Calculated properties

transition-state theory on RPBE with PBEsol's prefactor run on single Mn adatom at a type-A step edge (square microfacet) of Rh(111) (remark: the same calculation in r2SCAN+rVV10 missed its lab check on barriers) finished: rate constant k(25 °C) per path for terrace hops = 2.6e+10 s⁻¹, rate constant k(100 °C) per path for terrace hops = 6.4e+10 s⁻¹
binary-encounter-Bethe (BEB) theory on G0W0 levels//ωB97X-D3(BJ) run on gaseous H2, name: hydrogen (remark: this method missed its lab check) finished: total electron-impact ionization cross section at the peak = 0.937 Å²
r²SCAN+rVV10 run on β-Si3N4(0001) slab capped with 6.0 NH2/nm² and 6.0 NH/nm², etch step (*N)2SiF2 + PF5(g) → (*N)SiF3 + *N(PF4) (PF5 breaking the Si-N back bond; once the site has reacted with 1 HF; the site also has a dative bond to *NH2), simulation box with 1.50 nm² in-plane area finished: r(Si–F) (newly formed bond, product) = 1.67 angstrom, r(N–P) (newly formed bond, product) = 1.69 angstrom
HSE06 run on monoclinic HfO2, complex formed by Si on the Hf site and C on the O site, charge -1, spin 1/2, on the O site with 4 Hf at a mean 2.20 Å, about C1 symmetry, nucleus: Hf with 6 O at 2.03 to 2.26 Å and 1 C at 2.38 Å, 2.38 Å from the atom with the most spin (remark: this charge is never the stable one) finished: spin density integrated over the atom's Voronoi cell = 0.058 electrons, site-projected net spin of s character (PAW sphere) = 0.002 electrons, PAW-sphere p spin population of the atom = 0.005 electrons, d-orbital spin population in the atom's PAW sphere = 0.040 electrons
r²SCAN+rVV10 run on adjacent carbon substituents on two sulfur sites of the same plane in free-standing monolayer 2H-MoS2 (remark: such values missed their lab check) finished: (-/2-) level's depth below the conduction band minimum = -0.52 eV
HSE06 on r²SCAN geometries run on amorphous indium gallium oxide with an atomic In:Ga ratio of 3:1, In atom (bonded to 5 O at 2.02 to 2.24 Å), defect-free, melt-quenched sample 6 (remark: such values missed their lab check, which had only other elements; a learned potential made the glass) finished: quadrupole coupling constant C_Q of ¹¹⁵In = 322 MHz
r²SCAN run on amorphous indium zinc oxide with an atomic In:Zn ratio of 5:1, O atom (bonded to 3 In and 1 Zn at 1.99 to 2.37 Å) (the lower in coupling of 2 such), defect-free, melt-quenched sample 6 (remark: such values missed their lab check; a learned potential made the glass) finished: nuclear quadrupole coupling constant C_Q of ¹⁷O = -2.61 MHz, electric field gradient asymmetry parameter = 0.53
rev-vdW-DF2//r²SCAN+rVV10 run on Fe(110) with one atom added on the surface, reaction FeCl2(py)* → FeCl2(py)(g) (py = pyridine) at the added Fe atom (originally bonded to 4 Fe), periodic surface cell, 1.44 nm² in area (remark: not checked against measurements; a state may be metastable) finished: energy change on desorption of the etch product = 5.06 eV
RPBE//rev-vdW-DF2 run on reaction MoCp2Cl2* → MoCpCl2* + (Cp)* on Mo(110) precovered with 3.4 C2H5 per nm², slab area 1.75 × 10⁻¹⁴ cm² per cell (remark: any barrier to entering the layer is left out; only an estimate, as no saddle converged) finished: E_TS − E(gas-phase reactant) = 0.57 eV
BEEF-vdW on rev-vdW-DF2 geometries run on adsorbate-free rutile-type SnO2(110), ordered monolayer of the phosphonic acid C11H25O4P (R-PO(OH)2 → RPO3H* + H*, R = 11-hydroxyundecyl, H* on a surface anion), surface density 2.33 molecules per nm², 1 in each cell (remark: this kind of calculation missed its lab check; sensitive to the slab's thickness; such changes were mostly too negative; protons moved, so the layer isn't quite the equation's product) finished: vacuum level shift ΔE_vac on coating, excluding band bending = -1.15 eV
r²SCAN run on amorphous Ga-Zn oxide (Ga:Zn = 1:1), O atom (bonded to 2 Ga and 1 Zn; 3.75 Å from the defect) at an O vacancy holding one H (charge -1; as H on metal; the missing O was bonded to 2 Ga and 1 Zn; nearest metals Ga at 1.4 Å, Ga at 2.0 Å, Zn at 2.0 Å, Ga at 3.3 Å and Ga at 3.5 Å) (remark: such values missed their lab check; a learned potential made the glass; metals trap two of the electrons; includes a lasting rearrangement of the glass) finished: nuclear quadrupole coupling constant C_Q of ¹⁷O = 5.41 MHz, electric field gradient asymmetry parameter = 0.53
ωB97M-V/SMD//B3LYP-D4 run on the aqueous cleavage of the Si-O bond of Si(CH3)(OH)2-OSi(OH)3 (a cluster model of a low-k organosilicate) by HO2⁻ (keeping its O-O bond), 3 further explicit waters, etchant at 1 mol/L, associative path (remark: this method missed its lab check) finished: Gibbs free energy barrier at 25 °C (largest rise from the reactants or any preceding minimum) = 69.9 kJ/mol, decadic logarithm of the Eyring–Polanyi rate per bond in s⁻¹ at 25 °C with etchant at 1 mol dm⁻³ = 0.5, log k_2 (Eyring, per bond, k_2 in M⁻¹ s⁻¹, 25 °C, infinite dilution) = 4.0
RPBE run on Mg diffusion along the coincidence interface of Cu(001) with TiN(001), 13:9 surface unit cells, twist angle 33.7°, in-plane strain in TiN of 1.5% and 1.5% (remark: the same calculation in r2SCAN missed its lab check; an idealized interface) finished: solute segregation energy from the preferred site in bulk copper (negative for binding) = -0.60 eV
transition-state theory with Eckart tunneling on PBE0-D3(BJ)//ωB97X-D3(BJ) run on gas-phase oxygen transfer Ir(acac)(cod) + N2O → IrO(acac)(cod) + N2, acac: acetylacetonate, cod: 1,5-cyclooctadiene (remark: the same calculation in ωB97M-V missed its lab check on rates; needs a change of spin, so may be far slower; strong spin-orbit coupling is left out; a far lower saddle may exist) finished: log10 k (k in cm³ molecule⁻¹ s⁻¹, 100 °C, triplet path, high-pressure limit) = -36.3, log10 k (k in cm³ molecule⁻¹ s⁻¹, 200 °C, triplet path, high-pressure limit) = -31.4, log10 k (k in cm³ molecule⁻¹ s⁻¹, 300 °C, triplet path, high-pressure limit) = -28.1, log10 k (k in cm³ molecule⁻¹ s⁻¹, 400 °C, triplet path, high-pressure limit) = -25.8
DD-PBE0 on HSE06 geometries run on wurtzite GaN (P63mc), complex formed by Zn on the Ga site and Cd on the Ga site, charge -1, spin 1/2, about C1 symmetry, nucleus: Ga with 4 N at 1.92 to 1.95 Å, 3.54 Å from the atom with the most spin (remark: the isotropic part lacks core polarization) finished: ⁶⁹Ga isotropic hyperfine coupling = -18.7 MHz, ⁶⁹Ga anisotropic hyperfine parameter b (A∥ = a + 2b) = 0.35 MHz
LC-ωPBE-D3(BJ)/SMD//B3LYP-D4 run on Al–O bond cleavage in AlCl2(H2O)-OAl(OH)2(H2O) (a cluster model of Al2O3) by HF together with H3O⁺ in aqueous solution, microsolvated by 3 additional H2O, c(preassociated etchant) = 1 mol/L, entering ligand first adds to the metal center (remark: this method missed its lab check; the metal has fewer neighbors than in many solids, so may react far more easily than its film; the metal may hold too few waters; ωB97M-V's barriers on metals are below measured ones; forms with a further bridge, which can be much lower, were left out) finished: Gibbs free energy barrier at 25 °C (largest rise from the reactants or any preceding minimum) = 45.2 kJ/mol, log10 k (Eyring, per bond, k in s⁻¹, 25 °C, 1 M preassociated etchant) = 4.9